First-principles data

monoclinic O$_2$Zr (P2$_1$/c), lanthanum–nitrogen defect pair (La$_{\mathrm{Zr}}$–N$_{\mathrm{O}}$), charge +1, spin 1/2, on the O site with 3 Zr at a mean 2.09 Å, about C1 symmetry, nucleus: Zr with 6 O at 2.06 to 2.29 Å and 1 N at 2.31 Å, 2.31 Å from the atom with the most spin
functional: DD-PBE0 on HSE06 geometries
remark: the isotropic part lacks core polarization
axial hyperfine parameter b of ⁹¹Zr (defined by A∥ = a + 2b): 0.62 MHz

ordered Hf$_{0.5}$Zr$_{0.5}$O$_2$ (Pc), tantalum–yttrium defect pair (Ta$_{\mathrm{Hf}}$–Y$_{\mathrm{Zr}}$), polar orthorhombic phase, Hf and Zr in alternate (001) planes, charge -1, spin 1/2, about C1 symmetry, nucleus: Zr with 7 O at 2.05 to 2.25 Å, 3.46 Å from the atom with the most spin
functional: DD-PBE0 on HSE06 geometries
remark: hardly checked against measurements for such a metal; the isotropic part lacks core polarization
axial hyperfine parameter b of ⁹¹Zr (defined by A∥ = a + 2b): -0.43 MHz

O$_4$SiZr (I4$_1$/amd), aluminum–hydrogen defect pair (Al$_{\mathrm{Si}}$–H$_{\mathrm{i}}$), charge -1, spin 1/2, about C1 symmetry, nucleus: Zr with 8 O at 2.17 to 2.34 Å and 1 H at 2.49 Å, with the most spin
functional: PBEsol on HSE06 geometries
remark: hardly checked against measurements for such a metal; this charge is never the stable one; the orbital term is left out, and may be large; the isotropic part lacks core polarization
axial hyperfine parameter b of ⁹¹Zr (defined by A∥ = a + 2b): 18.8 MHz

wurtzite AlN, magnesium–zirconium defect pair (Mg$_{\mathrm{Al}}$–Zr$_{\mathrm{Al}}$), charge -1, spin 1/2, about Cs symmetry, nucleus: Zr with 5 N at 1.99 to 2.73 Å, part of the defect and with the most spin
functional: PBEsol on HSE06 geometries
remark: hardly checked against measurements for such a metal; the orbital term is left out, and may be large; the isotropic part lacks core polarization
axial hyperfine parameter b of ⁹¹Zr (defined by A∥ = a + 2b): 18.0 MHz